* Ta2MoWN2 (space group P21/m, #11), 2/2 superlattice: PET-OMat-S (machine-learned potential) formation enthalpy -0.75 eV atom⁻¹
* Co2ZrSi2 (space group I4/mmm, #139): PBEsol formation enthalpy -0.88 eV atom⁻¹
* TaNbSe2S2 (space group Pm, #6), 2/2 superlattice: rVV10 formation enthalpy -0.94 eV atom⁻¹
* Ti4Fe3Ir (space group P4/mmm, #123): PET-OMat-S (machine-learned potential) formation enthalpy -0.53 eV atom⁻¹